[PBEsol] TiNiSi2, (001) film, about 10 Å thick (on the ordered crystal's own axes), with Ta for the outermost Ti: density of states within about 0.2 eV of the Fermi energy = 0.638 states/eV per atom
[PBEsol] NiFe, (101) slab, ≈10-Å-thick layer, film plane {111} in the underlying cubic frame: density of states within about 0.2 eV of the Fermi energy = 0.887 states/eV per atom, spin polarisation near the Fermi level = -55.14 %, maximum local spin moment = 2.733 μ_B
[WC] rhombohedral BeGeAs2 (#160): density of states within about 0.2 eV of the Fermi energy = 0.040 states/eV per atom
[PBE] tetragonal BaRu2P2 (#139): density of states within about 0.2 eV of the Fermi energy = 0.325 states/eV per atom
[PBE] C11b NbSi2 (001) surface (#139), 16.4 Å slab: density of states within about 0.2 eV of the Fermi energy = 0.323 states/eV per atom
[PBE] Cu2NiSn (Pmn21): density of states within about 0.2 eV of the Fermi energy = 0.440 states/eV per atom
[PBEsol] hexagonal close-packed Ru (10-10) surface, 4.7 Å slab: density of states within about 0.2 eV of the Fermi energy = 1.349 states/eV per atom
[r2SCAN] monoclinic Ni2AuAg (#12): density of states within about 0.2 eV of the Fermi energy = 0.939 states/eV per atom, mean magnitude of the group velocity on the Fermi surface = 3.607 10⁵ m/s, spin polarisation near the Fermi level = -65.59 %, maximum local spin moment = 0.704 μ_B
[WC] orthorhombic PtPd3Ni2Si3 (010) surface (#38), 21.1 Å slab: density of states within about 0.2 eV of the Fermi energy = 0.258 states/eV per atom
[PBE] anti-CdI2-type Ti2O (11-20) surface, 7.4 Å slab: density of states within about 0.2 eV of the Fermi energy = 0.907 states/eV per atom
[LDA] orthorhombic NiSi (#59): density of states within about 0.2 eV of the Fermi energy = 0.263 states/eV per atom, mean magnitude of the group velocity on the Fermi surface = 5.959 10⁵ m/s
[rev-vdW-DF2] trigonal HfSeTe (#156): density of states within about 0.2 eV of the Fermi energy = 0.222 states/eV per atom, mean magnitude of the group velocity on the Fermi surface = 3.808 10⁵ m/s
[PW91] orthorhombic In2BAs3 (#44): density of states within about 0.2 eV of the Fermi energy = 0.019 states/eV per atom
[LDA] CuIn4 (Ccce), (110) surface, 8.2 Å film: density of states within about 0.2 eV of the Fermi energy = 0.478 states/eV per atom
[r2SCAN+rVV10] D023 HfAl3: density of states within about 0.2 eV of the Fermi energy = 0.277 states/eV per atom
[r2SCAN] tetragonal Sn3Ge2 (100) surface (#127), 12.0 Å slab: density of states within about 0.2 eV of the Fermi energy = 0.380 states/eV per atom